Simulation summary

compound, symmetry, functional, remark, magnetic moment [μB per atom], lab value
tetragonal CdPd12Zr3, P4/mmm, DFT (r2SCAN), -, 0.00, -
cubic SnFeRu2, Fm-3m, r2SCAN+rVV10, -, 1.08, "saturation moment per atom = 0.825 μB (Heusler, 77 K, in a field of 7 kOe)"
tetragonal CuBaSe2, P4/nmm, HSEsol, -, 0.00, -
orthorhombic In2IrSr, Cmcm, DFT (r2SCAN), -, 0.00, -
tetragonal Zn4CsP3, P4/mmm, DFT (r2SCAN), -, 0.00, -
rhombohedral SnZr7O8Se8, R3, r2SCANh, -, 0.00, -
rhombohedral CdBiO3, R3, DFT (r2SCAN), -, 0.00, -
tetragonal Pd4HoCa3, P4/mmm, DFT (r2SCAN), 4f moments left out, 0.00, -
CaVO2, R-3m, r2SCAN+U, -, 0.00, -
orthorhombic Ti7Li4O16, Pnnm, r2SCAN+U, -, 0.00, -
monoclinic AgIrS2O8, C2/m, hybrid DFT (HSE06), -, 0.00, -
cubic AlCs3F6, Fm-3m, r2SCAN+rVV10, -, 0.00, -
orthorhombic Zr5AsS4, Immm, DFT (r2SCAN), -, 0.00, -
HfAl4C4, P-3m1, DFT (r2SCAN), -, 0.00, -
La17TmBi6O36, P1, r2SCANh, 4f moments left out, 0.00, -
triclinic Ti9ScCuN9, P-1, DFT (r2SCAN), -, 0.00, -
triclinic MoRb2As2O9, P-1, r2SCAN+rVV10, -, 0.00, -
RbB6, Pm-3m, DFT (r2SCAN), -, 0.00, -
cubic InAc2Te, Fm-3m, DFT (r2SCAN), -, 0.00, -
hexagonal Al3Ag2Y, P6/mmm, DFT (r2SCAN), -, 0.00, -
monoclinic NbTlO4, P2/c, DFT (r2SCAN), -, 0.00, -
zinc-blende ZnPo, -, hybrid DFT (HSE06), -, 0.00, -
HfCr2, Fd-3m, DFT (PBEsol), -, 0.00, -
Hf6P2N, C2/m, DFT (r2SCAN), -, 0.00, -